Computed values

When the conversion of adsorbed CH3CH2C(C)O and adsorbed oxygen into adsorbed CH3CHC(C)O and adsorbed OH on Mo(321) is calculated with rev-vdW-DF2 (remark: this method missed its lab check), the activation barrier from the separately adsorbed reactants is 1.31 eV.
We ran r2SCAN+rVV10//rev-vdW-DF2 on the reaction Ru(dmbd)* + O* → Ru* + CH3C(CH2)C(CH3)CH2O* on Ru(10-15) (dmbd: 2,3-dimethylbutadiene) (remark: the same calculation in rev-vdW-DF2 missed its lab check; the saddle is only one stage's, and another may be higher; DFT didn't follow the whole path) and found that its activation barrier from the separately adsorbed reactants is 2.55 eV.
When the elementary step RhCl(PF3)2* + H* ⟶ Rh(PF3)2* + HCl* on H-precovered Rh(111) at 12.7 H per nm² (surface cell area 1.57 nm²) is calculated with r2SCAN+rVV10//rev-vdW-DF2 (remark: the same calculation in rev-vdW-DF2 missed its lab check on clean surfaces' barriers; the slab's lower magnetic state isn't used), the activation barrier from the separately adsorbed reactants is 1.46 eV.